Simulation summary

compound; symmetry; system; method; remark; result
Ge2Mg2SeS2Te; Cm; -; HSE06; -; theoretical E_gap 1.2 eV
Nb2MoZn; P4/mmm; -; optB86b-vdW; -; "DOS within ~0.2 eV of E_F 0.515 states/eV per atom; average Fermi velocity 4.167 10⁵ m/s"
Au4Zn3In; P4/mmm; neutral vacancy on the zinc sublattice (V(Zn)) (site 1 of 3), 32 atoms per supercell; LDA; doubtful; DOS within ~0.4 eV of E_F 0.279 states/eV per atom
TaW6Mo; P4/mmm; Hf substituting for Ta, 1 in 4; r2SCAN+SOC; -; substitutional energy 0.5 eV
MgHg3SeTe3; R3m; (11-20)-oriented surface, 11.3 Å thick; HSE06; -; theoretical smallest valence-to-conduction band gap at the same k-point 1.314 eV
L21 MgNi2Sb; -; (110)-oriented surface, 6.5 Å thick; HSE06; -; workfunction 4.3 eV
AgBrCl; -; two-dimensional crystal; GFN1-xTB (tight binding); doubtful: it relaxed to a cell whose proportions differ from the given one's by over 8%; DOS within ~0.4 eV of E_F 0.852 states/eV per atom
InAlPAs; Pmn21; (100) surface, 4.1 Å film; r2SCAN+rVV10; -; E_vac − E_VBM 5.8 eV